Simulation summary

CsPbNpTe3 (P21/m) / r2SCAN+rVV10 / volume: 42.3 Å³/atom
K2CuHCl6 (P2_1/c, No. 14) / r2SCAN+rVV10 shifted to the HSE06 gap / refractive index at 589 nm (nearly perpendicular to the bc plane): 2.46 / refractive index at 589 nm (at 5° from c): 2.78 / refractive index at 589 nm (along b): 2.99
HfCo5 (P6/mmm, No. 191) / DFT (r2SCAN) / mean Bader charge (Hf): 1.68 e / mean Bader charge (Co): -0.34 e
Zr6FeZn5 (Immm, No. 71) / DFT (r2SCAN) / volume: 18.1 Å³/atom
Ag3CrO6 (Cmc21) / DFT (r2SCAN) / volume: 13.8 Å³/atom
Ca2Cu3GaAl4 (P-4m2, No. 115) / DFT (r2SCAN) / mean Bader charge (Ca): 1.37 e / mean Bader charge (Cu): -1.82 e / mean Bader charge (Ga): -1.32 e / mean Bader charge (Al): 1.01 e
KFePdF6 (P312) / r2SCAN+U / energy of formation: -2.33 eV/atom
RhPt2Ag (P4/mmm, No. 123) / DFT (r2SCAN) / plasma frequency: 6.19 eV / rms Fermi velocity: 5.45 ×10⁵ m/s / resistivity times mean free path: 7.97 ×10⁻¹⁶ Ω m² / lowest plasma frequency: 5.05 eV / highest plasma frequency: 6.69 eV / resistivity times mean free path along best axis: 6.86 ×10⁻¹⁶ Ω m²
Y2O2S (P6_3/mmc, No. 194) / DFT (r2SCAN) / shear modulus: 66.6 GPa / Young's modulus: 170 GPa / Poisson ratio: 0.28 / density: 4.86 g/cm³ / hydrostatic bulk modulus: 127 GPa / universal anisotropy index: 0.08; vs expt.: Y2O2S (trigonal, P-3m1): density 4.86 g/cm³ (293 K)
TaPo2Cl6 (P-1, No. 2) / r2SCAN+rVV10 / nearest neighbours (Ta–Cl): 2.32 Å / nearest neighbours (Po–Po): 2.88 Å
YAlTe2 (Pm, No. 6) / r2SCAN+rVV10 / shear modulus: 38.0 GPa / Young's modulus: 93.0 GPa / Poisson ratio: 0.22 / density: 5.82 g/cm³ / hydrostatic bulk modulus: 55.7 GPa / universal anisotropy index: 0.50
Ba8Sb4OF2 (I4/mmm, No. 139) / r2SCAN+rVV10 shifted to the HSE06 gap / refractive index at 589 nm (across c): 3.08 / refractive index at 589 nm (along c): 3.14
C8H4N16O2 (P21/c) / r2SCAN+rVV10 / energy above hull: 601 meV/atom / cohesive energy: 4.77 eV/atom / density: 1.81 g/cm³
Y4Ni2Zn3 (P2/m, No. 10) / DFT (r2SCAN) / states at the Fermi level per eV per atom of its element (Y 4d): 0.81 / states at the Fermi level per eV per atom of its element (Ni 3d): 0.35 / states at the Fermi level per eV per atom of its element (Zn 3d): 0.009
YScAu4Zn2 (R-3m, No. 166) / DFT (r2SCAN) / states at the Fermi level: 0.44 per eV per atom
Tl3Re2NBr10 (I4/mmm, No. 139) / r2SCAN+rVV10 / nearest neighbours (Re–N): 1.80 Å / nearest neighbours (Re–Br): 2.50 Å / nearest neighbours (Tl–Br): 3.33 Å